First-principles data

Within HSE06, tetragonal MgHg2Be2Te5 (I-4m2, tetragonal) is found to have a mass per unit volume of 6.110 g/cm^3, a mean nearest-neighbour (NN) spacing of 2.643 angstrom, an a of 4.311 angstrom, a c-axis lattice parameter of 31.64 angstrom and a mean first-shell distance at the Te site of 2.649 angstrom.
Within PBEsol, PbBr2 (Pnma) (on the lattice of PbCl2) is found to have a mean nearest-neighbour (NN) spacing of 2.959 angstrom and a mean first-shell distance at the Br site of 3.009 angstrom.